Calculated properties

| Compound | Space group | System | Method | Result | experimental value |
|---|---|---|---|---|---|
| KNbO3 | R-3 | - | PBEsol | lowest Γ-point phonon frequency excluding acoustic modes (imaginary reported as negative) 114.2 1/cm; one-third of the trace of the high-frequency dielectric tensor 3.853; direction-averaged n(0) 1.963; birefringence n∥ − n⊥ relative to the optic axis -0.353 | KNbO3 (Amm2): electronic permittivity = 4.69, refractive index = 2.33 (at 633 nm); KNbO3 (orthorhombic, Amm2): size of the birefringence = 0.1323 (single crystal, at 1064 nm) |
| TiVMo6 | P4/mmm, #123 | - | PET-MAD-S 1.6 (machine-learned potential) | lowest Γ-point phonon frequency excluding acoustic modes (imaginary reported as negative) 142.1 1/cm | - |
| Ti2Ge2O7 | C2/m, #12 | in the Ti2Si2O7 lattice | PBEsol | lowest Γ-point phonon frequency excluding acoustic modes (imaginary reported as negative) -136.2 1/cm | - |
| rutile NbO2 | - | in the MoO2 lattice | HSE06 | lowest Γ-point phonon frequency excluding acoustic modes (imaginary reported as negative) 124.5 1/cm | - |